Computed values

Compound & Space group & Case & Theory & Remark & Result \\
\hline
NbCoGe$_{2}$(1 0 1) surface & P4/nmm, no. 129 & 13.5 Å thick film & hybrid DFT (HSE06) & - & DOS within ~0.2 eV of E$_{F}$ 0.373 states/eV per atom \\
KPtF$_{6}$ (potassium hexafluoroplatinate(V)) & - & (11-20) surface slab, ≈7 Å thick, F → Cl substitution at the outermost F sites & TASK & doubtful: the average over energy may be far from the value at the Fermi level itself, and can even change the other way & DOS within ~0.2 eV of E$_{F}$ 0.698 states/eV per atom \\
W$_{4}$VSi$_{3}$(1 0 1) surface & I4/mcm, no. 140 & 10.7 Å thick film & DFT (PBEsol) & - & DOS within ~0.2 eV of E$_{F}$ 0.752 states/eV per atom \\
Ni$_{4}$Pt(1 1 0) surface & I4/m, no. 87 & 4.0 Å thick film & PBEsol+SOC & - & DOS within ~0.2 eV of E$_{F}$ 2.008 states/eV per atom; max. atomic spin moment m$_{s}$ 0.775 Bohr magnetons; largest magnitude of the atomic orbital moment μ$_{L}$ 0.059 Bohr magnetons \\
HfBe$_{2}$(11-20) surface & P6/mmm, no. 191 & 7.5 Å thick film & DFT (LDA) & - & DOS within ~0.2 eV of E$_{F}$ 1.016 states/eV per atom \\
CeNi2Ge2 & I4/mmm & - & optB86b-vdW & - & DOS within ~0.2 eV of E$_{F}$ 1.429 states/eV per atom; spin polarisation near the Fermi level 16.23 %; max. atomic spin moment m$_{s}$ 0.232 Bohr magnetons \\
Mg3AuAg2 & P4/mmm & (110) surface, 9.3 Å film & mBEEF & doubtful & DOS within ~0.2 eV of E$_{F}$ 0.301 states/eV per atom \\
Sc$_{2}$SiS & - & (11-20) surface slab, ~7 Å thick ({110} of the parent cubic lattice), outermost Sc replaced by In & rev-vdW-DF2 & doubtful & DOS within ~0.2 eV of E$_{F}$ 0.238 states/eV per atom \\
SrMgIrO6 & P312 & - & hybrid DFT (HSE06) & - & DOS within ~0.2 eV of E$_{F}$ 0.377 states/eV per atom \\
La3InGe & Fmmm & (110) surface, 11.6 Å film & DFT (r2SCAN) & - & DOS within ~0.2 eV of E$_{F}$ 0.890 states/eV per atom \\
Al$_{6}$PdLa$_{2}$(10-10) surface & P-3m1, no. 164 & 10.5 Å thick film & DFT (r2SCAN) & - & DOS within ~0.2 eV of E$_{F}$ 0.436 states/eV per atom \\
VTiO$_{4}$(1 0 0) surface & Pmma, no. 51 & 7.6 Å thick film & DFT (PBEsol) & - & DOS within ~0.2 eV of E$_{F}$ 0.347 states/eV per atom; spin polarisation near the Fermi level 72.37 % \\
YZr2Zn & P4mm & (110) surface, 7.0 Å film & DFT (r2SCAN) & - & DOS within ~0.2 eV of E$_{F}$ 1.260 states/eV per atom \\
MgYPt4Al2 & - & (11-20) film, about 9 Å thick (on the ordered crystal's own axes), with Li for the outermost Mg & hybrid DFT (HSE06) & - & DOS within ~0.2 eV of E$_{F}$ 0.374 states/eV per atom \\
MoFeCa$_{2}$O$_{6}$(0 1 0) surface & P2$_{1}$/c, no. 14 & 11.0 Å thick film & DFT (r2SCAN) & - & DOS within ~0.2 eV of E$_{F}$ 0.207 states/eV per atom; spin polarisation near the Fermi level -100 %; max. atomic spin moment m$_{s}$ 3.685 Bohr magnetons \\
Al$_{2}$Ga$_{3}$Y(11-20) surface & P-3m1, no. 164 & 11.3 Å thick film & r²SCAN+SOC & - & DOS within ~0.2 eV of E$_{F}$ 0.485 states/eV per atom \\
Ga$_{2}$Ni$_{5}$Pt$_{2}$(1 1 0) surface & C2/m, no. 12 & 6.8 Å thick film & DFT (PBEsol) & - & DOS within ~0.2 eV of E$_{F}$ 1.449 states/eV per atom \\
Ru$_{3}$TaGe$_{2}$ & P4/mmm, no. 123 & - & WC & - & DOS within ~0.2 eV of E$_{F}$ 0.572 states/eV per atom \\
BiCo$_{2}$O$_{6}$(11-20) surface & P-31m, no. 162 & 9.7 Å thick film & DFT (LDA) & - & DOS within ~0.2 eV of E$_{F}$ 0.673 states/eV per atom; spin polarisation near the Fermi level -32.98 %; max. atomic spin moment m$_{s}$ 1.104 Bohr magnetons \\
Ni$_{7}$Pt$_{2}$Co$_{2}$(1 1 0) surface & C2/m, no. 12 & 9.7 Å thick film & hybrid DFT (HSE06) & - & DOS within ~0.2 eV of E$_{F}$ 0.197 states/eV per atom; spin polarisation near the Fermi level 6.97 %; max. atomic spin moment m$_{s}$ 2.306 Bohr magnetons \\
Ca3Ag2Zn & Cmmm & (100) surface, 5.1 Å film & rev-vdW-DF2 & - & DOS within ~0.2 eV of E$_{F}$ 0.937 states/eV per atom \\
AgW & Cmme, no. 67 & - & r²SCAN+D3(BJ)-ATM & - & DOS within ~0.2 eV of E$_{F}$ 0.458 states/eV per atom; Fermi velocity averaged over the Fermi surface 5.929 10⁵ m/s \\
AlPt$_{7}$Ge$_{2}$(1 0 0) surface & I4/mmm, no. 139 & 4.0 Å thick film & DFT (LDA) & - & DOS within ~0.2 eV of E$_{F}$ 0.560 states/eV per atom \\
Hf$_{3}$Co$_{2}$Ge$_{4}$ & C2/m, no. 12 & - & HSEsol & - & DOS within ~0.2 eV of E$_{F}$ 0.354 states/eV per atom \\
NiCo$_{2}$Ir & - & (11-20) surface slab, ≈8 Å thick, Co → Ru substitution at the outermost Co sites & HISS & doubtful: the run may have ended in a false, metastable or unconverged electronic or spin state & DOS within ~0.2 eV of E$_{F}$ 0.219 states/eV per atom; spin polarisation near the Fermi level 2.16 %; max. atomic spin moment m$_{s}$ 2.333 Bohr magnetons \\
Nb3Ge2 & P4/mbm & (100) surface, 13.6 Å film & DFT (PBEsol) & - & DOS within ~0.2 eV of E$_{F}$ 0.635 states/eV per atom \\
AuCu2Zn & Pmm2 & (110) surface, 6.5 Å film & HSE12s & doubtful & DOS within ~0.2 eV of E$_{F}$ 0.291 states/eV per atom \\
AlPd$_{2}$Sr & Pmmn, no. 59 & - & HSE03 & - & DOS within ~0.2 eV of E$_{F}$ 0.287 states/eV per atom \\
Nb8Co & I4/mmm & (100) surface, 4.8 Å film & DFT (PBEsol) & - & DOS within ~0.2 eV of E$_{F}$ 1.109 states/eV per atom; spin polarisation near the Fermi level 2.92 %; max. atomic spin moment m$_{s}$ 1.026 Bohr magnetons \\
Pd4CuAl3 & P4/mmm & (110) surface, 10.7 Å film & DFT (PBEsol) & doubtful & DOS within ~0.2 eV of E$_{F}$ 0.320 states/eV per atom \\
InCuCa(10-10) surface & P-62m, no. 189 & 19.1 Å thick film & r²SCAN+SOC & doubtful & DOS within ~0.2 eV of E$_{F}$ 0.515 states/eV per atom \\
Pd$_{2}$SrSb(0 1 0) surface & Pnma, no. 62 & 10.6 Å thick film & r²SCAN+SOC & - & DOS within ~0.2 eV of E$_{F}$ 0.331 states/eV per atom \\